With PBEsol, we obtain for a two-dimensional (2D) nanosheet of zirconium diselenide an electron affinity of 5.2 eV.
With r2SCAN, we obtain for a two-dimensional (2D) nanosheet of gallium selenide an electron affinity of 3.6 eV.
Calculations on a two-dimensional (2D) nanosheet of hafnium oxide (biaxial in-plane strain ε = +1.2%) with PBEsol yield an electron affinity of 3.0 eV.
Calculations on a sheet of GeS (-1.5% uniaxial strain along a shortest lattice vector) with PBE yield an electron affinity of 3.4 eV.
With HSE06, we obtain for a sheet of PtAsF (remark: doubtful) an electron affinity of 4.1 eV.
Calculations on a two-dimensional (2D) nanosheet of WMoTe₄ (biaxial in-plane strain ε = +0.8%) with PW91 (remark: doubtful: the k-points may have missed a band edge, or a crossing of bands) yield an electron affinity of 3.9 eV.
Calculations on a two-dimensional (2D) nanosheet of Bi₂SeTe₂ (in-plane uniaxial ε = +2%, ⊥ shortest lattice translation, other dimensions kept constant) with r2SCAN (remark: doubtful) yield an electron affinity of 5.0 eV.
Calculations on a two-dimensional (2D) nanosheet of BiSbS₃ (in-plane uniaxial ε = +1.5%, ⊥ shortest lattice translation, other dimensions kept constant) with PBEsol (remark: doubtful) yield an electron affinity of 5.4 eV.
With WC, we obtain for a two-dimensional (2D) nanosheet of PbBi₂Se₄ (+3% in-plane uniaxial strain perpendicular to the shortest lattice vector) an electron affinity of 5.3 eV.
Calculations on a two-dimensional (2D) nanosheet of tungsten diselenide with PBEsol yield an electron affinity of 3.5 eV.
With revPBE, we obtain for a two-dimensional (2D) nanosheet of SnBiSbSe₄ (remark: doubtful) an electron affinity of 4.8 eV.
With PBE, we obtain for a two-dimensional (2D) nanosheet of Bi₃SbTe₆ an electron affinity of 4.5 eV.